Calculated properties

## Ag2HgGaF6 (space group C2/m)
PET-MAD-S 1.6 (machine-learned potential) results
volume: 13.3 Å³ per atom

## CuRu2 (space group I4/mmm), at the lattice parameters of Ru2Pt
HISS results
density of states within about 0.2 eV of the Fermi level: 0.577 states/eV per atom
mean Fermi velocity: 6.300 10⁵ m/s

## Zn2AgMg (space group Cmmm)
PBEsol+D3(BJ) results
density of states within about 0.2 eV of the Fermi level: 0.292 states/eV per atom
mean Fermi velocity: 10.59 10⁵ m/s

## Sn2Rh3Ba (space group P6/mmm)
HSE06 results
remark: doubtful: it includes the strain energy of another functional's geometry
formation energy: -0.73 eV per atom

## NiPdSi2 (space group Pmc2_1)
r2SCAN results
phonon-limited resistivity at 300 K: 14.3 μΩ cm

## ordered K0.5Rb1.5PdO2 (space group Cm)
r2SCAN results
density: 5.435 g/cm³
mean distance to the nearest neighbour: 2.374 Å
lattice constant a: 9.472 Å
lattice constant b: 6.164 Å
lattice constant c: 6.361 Å
β of the conventional cell: 109.7 °

## B2CSe (space group I-42d)
HSEsol results
theoretical band gap: 1.50 eV

## ordered Ga0.25In0.75P (space group Pmn2_1)
r2SCAN results
volume: 24.3 Å³ per atom

## silver indium selenide (AgInSe2) (space group R-3m), +0.75% uniaxial deformation along [1-100]
PBEsol results
density of states within about 0.2 eV of the Fermi level: 0.372 states/eV per atom
mean Fermi velocity: 4.675 10⁵ m/s
energy relative to the unstrained cell: 0.249 meV/atom
uniaxial stress, positive in tension: 0.518 GPa

## LuTlSe2 (space group R-3m)
PBEsol results
theoretical smallest direct gap: 1.610 eV

## Cu2ScMg (space group P6_3/mmc)
r2SCAN results
formation energy: -0.19 eV per atom

## ordered In0.25Al0.25Ga0.5Sb (space group I-4)
PBEsol results
bulk modulus: 50 GPa

## Mo4W5 (space group I4/mmm), -1% (100) biaxial strain
r2SCAN results
lowest optical phonon at the zone centre (negative if imaginary): 122.6 cm⁻¹

## ordered RuAl0.75In2.25 (space group P1), -1.2% (001) biaxial strain
HSE06 results
remark: doubtful: the k-points may have missed a band edge, or a crossing of bands
theoretical band gap: 0.18 eV

## InZn3LaEu (space group P3m1)
HSE03 results
elastic constant C13: 25.43 GPa
elastic constant C33: 47.80 GPa
elastic constant C44: 17.43 GPa
largest spin moment on one atom: 7.041 μB
Poisson's ratio (Hill average): 0.267
longitudinal speed of sound in a polycrystal: 3.295 km/s

## ZnRh2NiC (space group P4/mmm)
HSE06 results
elastic constant C33: 376.0 GPa
elastic constant C44: 77.18 GPa
Poisson's ratio (Hill average): 0.309
longitudinal speed of sound in a polycrystal: 6.237 km/s
transverse speed of sound in a polycrystal: 3.278 km/s
elastic Debye temperature: 478.5 K

## Cu7Si (space group Fm-3m), +0.5% uniaxial deformation along [110]
GFN1-xTB (tight binding) results
lowest optical phonon at the zone centre (negative if imaginary): 38.72 cm⁻¹

## TiMnRhGe (space group F-43m)
PBEsol results
lowest optical phonon at the zone centre (negative if imaginary): 215.5 cm⁻¹

## PdScP (space group P-62m)
PBEsol results
volume: 15.4 Å³ per atom

## Ge6SiC (space group P3m1), +1.5% biaxial strain in the (0001) plane, other dimensions held
HSE06 results
theoretical band gap: 0.00 eV

## ordered Cd0.375Mg0.625S0.75Se0.25 (space group P3m1)
PBEsol results
elastic constant C13: 39.53 GPa
elastic constant C33: 87.21 GPa
elastic constant C44: 15.03 GPa
Poisson's ratio (Hill average): 0.361
longitudinal speed of sound in a polycrystal: 4.762 km/s
transverse speed of sound in a polycrystal: 2.218 km/s

## Ca3W2N6 (space group I4/mmm), -3.6% biaxial strain in the (001) plane
r2SCAN results
lattice constant a: 3.745 Å
lattice constant c: 20.31 Å
density: 6.668 g/cm³
mean distance to the nearest neighbour: 2.034 Å
shortest distance from W to its first shell of neighbours: 1.834 Å
longest distance from W to its first shell of neighbours: 1.933 Å

## ordered CdSe0.25Te0.75 (space group P-4m2)
r2SCAN results
formation energy: -0.61 eV per atom

## Ga4HgAs4S (space group R3m)
r2SCAN results
remark: without LO-TO splitting
highest zone-center phonon: 356 cm⁻¹